First-principles data

HSE06 on r2SCAN geometries predicts that an O atom (bonded to 3 In and 1 Zn; 2.80 Å from the defect) at an O vacancy holding two H (charge 0; as two H on metals; the missing O was bonded to 2 In and 1 Ga; nearest metals In at 1.8 Å, In at 2.1 Å, Ga at 2.9 Å, In at 3.2 Å and In at 3.5 Å) in amorphous mixed oxide of indium, gallium and zinc in the atomic proportions 10:1:1 (remark: such values missed their lab check; a learned potential made the glass) has a ¹⁷O quadrupolar coupling constant C_Q of 3.91 MHz. r2SCAN with semicore states predicts that an O atom (bonded to 3 Ga at 1.89 to 1.96 Å) (the higher in coupling of 2 such) in amorphous Ga-Zn mixed oxide with a molar Ga-to-Zn ratio of 5:1 (defect-free, quenched sample 4) (remark: such values missed their lab check; a learned potential made the glass) has a ¹⁷O quadrupolar coupling constant C_Q of 5.50 MHz. HSE06 on r2SCAN geometries predicts that an O atom (bonded to 4 Zn; 2.94 Å from the defect) at an O vacancy (charge 0; the missing O was bonded to 2 Ga and 2 Zn; nearest metals Ga at 1.5 Å, Ga at 1.6 Å, Zn at 2.5 Å, Zn at 2.8 Å and Zn at 3.3 Å) in amorphous mixed oxide of indium, gallium and zinc in the atomic proportions 1:1:4 (remark: such values missed their lab check; a learned potential made the glass; includes a lasting rearrangement of the glass; the sign means little, as η is near 1) has a ¹⁷O quadrupolar coupling constant C_Q of -2.18 MHz. r2SCAN predicts that an O atom (bonded to 1 In and 2 Zn; to 1 In and 3 Zn without the defect; 3.45 Å from the defect) at interstitial H (charge +1; as a hydroxyl; nearest metals Zn at 2.3 Å, In at 2.7 Å, Zn at 2.8 Å, In at 2.9 Å and Zn at 3.0 Å) in amorphous In-Zn mixed oxide with a molar In-to-Zn ratio of 1:2 (remark: such values missed their lab check; a learned potential made the glass; includes a lasting rearrangement of the glass) has a ¹⁷O quadrupolar coupling constant C_Q of 4.88 MHz and a quadrupolar asymmetry parameter η_Q of 0.69. HSE06 on r2SCAN geometries gives an O atom (bonded to 2 In and 1 Ga; 3.15 Å from the defect) at interstitial H (charge -1; as H on metal; nearest metals In at 1.8 Å, Zn at 2.1 Å, Ga at 2.7 Å, Zn at 3.1 Å and Ga at 3.5 Å) in amorphous mixed oxide of indium, gallium and zinc in the atomic proportions 3:2:1 (remark: such values missed their lab check; a learned potential made the glass; usually not the lowest form at this charge) a ¹⁷O quadrupolar coupling constant C_Q of 5.90 MHz. LAK on r2SCAN geometries gives an O atom (bonded to 3 In at 2.09 to 2.19 Å) (the higher in coupling of 2 such) in amorphous In-Zn oxide (In:Zn = 5:1) (defect-free, quenched sample 7) (remark: such values missed their lab check; a learned potential made the glass) a ¹⁷O quadrupolar coupling constant C_Q of 3.58 MHz. LAK on r2SCAN geometries gives an O atom (bonded to 2 In and 1 Zn at 1.94 to 2.13 Å) in amorphous mixed oxide of indium, gallium and zinc in the atomic proportions 5:1:6 (defect-free, quenched sample 7) (remark: such values missed their lab check; a learned potential made the glass) a ¹⁷O quadrupolar coupling constant C_Q of 4.14 MHz. r2SCAN with semicore states predicts that an O atom (bonded to 1 In and 2 Ga at 1.88 to 2.15 Å) in amorphous mixed oxide of indium, gallium and zinc in the atomic proportions 2:3:1 (defect-free, quenched sample 3) (remark: such values missed their lab check; a learned potential made the glass) has a ¹⁷O quadrupolar coupling constant C_Q of 5.74 MHz. HSE06 on r2SCAN geometries gives an O atom (bonded to 2 In, 1 Ga and 1 Zn; 2.79 Å from the defect) at an O vacancy holding one H (charge -1; as H on metal; the missing O was bonded to 2 In and 1 Ga; nearest metals Zn at 1.6 Å, Ga at 1.7 Å, In at 2.3 Å, In at 2.5 Å and In at 3.7 Å) in amorphous mixed oxide of indium, gallium and zinc in the atomic proportions 1:2:1 (remark: such values missed their lab check; a learned potential made the glass; metals trap two of the electrons, and in HSE06 such forms are almost never as stable as charge +1) a ¹⁷O quadrupolar coupling constant C_Q of -4.44 MHz. HSE06 on r2SCAN geometries gives an O atom (bonded to 1 In and 3 Zn; 3.43 Å from the defect) at interstitial H (charge +1; as a hydroxyl; nearest metals Zn at 2.4 Å, Zn at 2.5 Å, Zn at 2.5 Å, Zn at 2.6 Å and Zn at 2.6 Å) in amorphous In-Zn mixed oxide with a molar In-to-Zn ratio of 1:5 (remark: such values missed their lab check; a learned potential made the glass; includes a lasting rearrangement of the glass) a ¹⁷O quadrupolar coupling constant C_Q of 2.16 MHz. LAK on r2SCAN geometries gives an O atom (bonded to 2 In and 2 Ga; 3.65 Å from the defect) at interstitial H (charge +1; as a hydroxyl; nearest metals Ga at 2.3 Å, In at 2.7 Å, Ga at 3.1 Å, In at 3.3 Å and Ga at 3.3 Å) in amorphous In-Ga mixed oxide with a molar In-to-Ga ratio of 1:2 (remark: such values missed their lab check; a learned potential made the glass) a ¹⁷O quadrupolar coupling constant C_Q of -1.42 MHz. LAK on r2SCAN geometries predicts that an O atom (bonded to 3 Ga; 3.91 Å from the defect) at an O vacancy (charge +2; the missing O was bonded to 3 Ga; nearest metals Ga at 1.8 Å, Ga at 2.3 Å, Ga at 2.4 Å, Ga at 2.5 Å and In at 3.5 Å) in amorphous In-Ga mixed oxide with a molar In-to-Ga ratio of 1:5 (remark: such values missed their lab check; a learned potential made the glass; the sign means little, as η is near 1) has a ¹⁷O quadrupolar coupling constant C_Q of 4.30 MHz. r2SCAN with semicore states predicts that an O atom (bonded to 2 In and 2 Zn at 1.95 to 2.20 Å) in amorphous In-Zn mixed oxide with a molar In-to-Zn ratio of 2:1 (defect-free, quenched sample 5) (remark: such values missed their lab check; a learned potential made the glass) has a ¹⁷O quadrupolar coupling constant C_Q of -2.00 MHz. HSE06 on r2SCAN geometries gives an O atom (bonded to 2 In, 1 Ga and 1 Zn; 2.79 Å from the defect) at interstitial H (charge -1; as H on metal; nearest metals Ga at 1.6 Å, In at 2.6 Å, Ga at 2.7 Å, Zn at 2.7 Å and Ga at 2.8 Å) in amorphous mixed oxide of indium, gallium and zinc in the atomic proportions 2:1:1 (remark: such values missed their lab check; a learned potential made the glass; usually not the lowest form at this charge) a ¹⁷O quadrupolar coupling constant C_Q of -2.12 MHz. LAK on r2SCAN geometries predicts that an O atom (bonded to 3 In and 1 Zn; 4.00 Å from the defect) at an O vacancy with one H 4.0 Å away (charge -1; as H on metal; the missing O was bonded to 1 In, 1 Ga and 1 Zn; the metals nearest to the vacant site are Ga at 1.4 Å, In at 1.7 Å, Zn at 2.2 Å, Zn at 3.3 Å and In at 3.5 Å) in a-InGaZnO4 (remark: such values missed their lab check; a learned potential made the glass; metals trap two of the electrons, and in HSE06 such forms are almost never as stable as charge +1) has a ¹⁷O quadrupolar coupling constant C_Q of 2.07 MHz. HSE06 on r2SCAN geometries gives an O atom (bonded to 1 In and 3 Zn; 3.49 Å from the defect) at an O vacancy (charge 0; the missing O was bonded to 2 In and 1 Zn; nearest metals In at 2.0 Å, In at 2.1 Å, Zn at 2.6 Å, Zn at 2.8 Å and Zn at 3.4 Å) in amorphous In-Zn oxide (In:Zn = 1:3) (remark: such values missed their lab check; a learned potential made the glass; it may ionize in a larger cell; the sign means little, as η is near 1) a ¹⁷O quadrupolar coupling constant C_Q of -2.49 MHz. r2SCAN with semicore states predicts that an O atom (bonded to 2 Ga at 1.84 to 1.90 Å) in a-Ga2O3 (defect-free, quenched sample 6) (remark: such values missed their lab check; a learned potential made the glass) has a ¹⁷O quadrupolar coupling constant C_Q of -4.72 MHz. HSE06 on r2SCAN geometries predicts that an O atom (bonded to 3 In and 1 Ga; 2.85 Å from the defect) at an O vacancy with one H 3.2 Å away (charge -1; as H on metal; the missing O was bonded to 1 In and 2 Ga; the metals nearest to the vacant site are In at 1.7 Å, Ga at 1.7 Å, Ga at 2.2 Å, Ga at 2.6 Å and Ga at 3.5 Å) in amorphous In-Ga mixed oxide with a molar In-to-Ga ratio of 1:1 (remark: such values missed their lab check; a learned potential made the glass; metals trap two of the electrons, and in HSE06 such forms are almost never as stable as charge +1; includes a lasting rearrangement of the glass) has a ¹⁷O quadrupolar coupling constant C_Q of -2.59 MHz. r2SCAN predicts that an O atom (bonded to 2 Ga and 1 Zn; 2.73 Å from the defect) at an O vacancy (charge +2; the missing O was bonded to 2 Ga and 1 Zn; nearest metals Ga at 2.3 Å, Ga at 2.5 Å, Ga at 2.6 Å, Zn at 3.1 Å and Ga at 3.4 Å) in amorphous Ga-Zn mixed oxide with a molar Ga-to-Zn ratio of 2:1 (remark: such values missed their lab check; a learned potential made the glass) has a ¹⁷O quadrupolar coupling constant C_Q of 5.99 MHz and a quadrupolar asymmetry parameter η_Q of 0.55. LAK on r2SCAN geometries predicts that an O atom (bonded to 2 Ga and 1 Zn at 1.87 to 2.04 Å) in amorphous mixed oxide of indium, gallium and zinc in the atomic proportions 1:4:1 (defect-free, quenched sample 5) (remark: such values missed their lab check; a learned potential made the glass) has a ¹⁷O quadrupolar coupling constant C_Q of -3.22 MHz. LAK on r2SCAN geometries gives an O atom (bonded to 1 Ga and 2 Zn at 1.82 to 1.92 Å) in amorphous mixed oxide of indium, gallium and zinc in the atomic proportions 1:3:6 (defect-free, quenched sample 7) (remark: such values missed their lab check; a learned potential made the glass) a ¹⁷O quadrupolar coupling constant C_Q of 5.04 MHz. LAK on r2SCAN geometries gives an O atom (bonded to 2 In and 1 Ga; 2.92 Å from the defect) at an O vacancy holding two H (charge +2; as one H on metal and a hydroxyl; the missing O was bonded to 3 In and 1 Ga; nearest metals Ga at 2.0 Å, In at 2.1 Å, In at 2.2 Å, In at 2.4 Å and In at 3.6 Å) in amorphous In-Ga mixed oxide with a molar In-to-Ga ratio of 3:1 (remark: such values missed their lab check; a learned potential made the glass) a ¹⁷O quadrupolar coupling constant C_Q of 4.33 MHz. HSE06 on r2SCAN geometries gives an O atom (bonded to 3 In and 1 Ga; 2.88 Å from the defect) at interstitial H (charge -1; as a hydroxyl; nearest metals In at 2.6 Å, Zn at 2.6 Å, Zn at 2.6 Å, In at 2.7 Å and In at 2.8 Å) in amorphous In-Ga-Zn oxide (In:Ga:Zn = 2:1:2) (remark: such values missed their lab check; a learned potential made the glass; it may ionize in a larger cell; metals trap two of the electrons, and in HSE06 such forms are almost never as stable as charge +1) a ¹⁷O quadrupolar coupling constant C_Q of 1.53 MHz. r2SCAN gives an O atom (bonded to 1 Ga and 2 Zn; 3.50 Å from the defect) at an O vacancy holding one H (charge -1; as H on metal; the missing O was bonded to 1 Ga and 3 Zn; nearest metals Zn at 1.7 Å, Ga at 1.9 Å, Zn at 1.9 Å, Zn at 2.0 Å and Zn at 3.5 Å) in amorphous Ga-Zn mixed oxide with a molar Ga-to-Zn ratio of 1:2 (remark: such values missed their lab check; a learned potential made the glass; it may ionize in a larger cell; metals trap two of the electrons, and in HSE06 such forms are almost never as stable as charge +1) a ¹⁷O quadrupolar coupling constant C_Q of 4.56 MHz and a quadrupolar asymmetry parameter η_Q of 0.63.